First-principles data

ordered LiCl0.5Br0.5 (P3m1) / optB88-vdW (remark: without LO-TO splitting) / top zone-centre optical mode 384 1/cm
CdZn2Se3 (P3m1) / DFT-LDA / C33 117.6 GPa / C44 21.10 GPa / ν (Hill average) 0.332 / v_L (polycrystal) 4.167 km s⁻¹ / shear sound speed (polycrystalline) 2.091 km s⁻¹ / Debye temperature from elastic wave velocities 243.3 K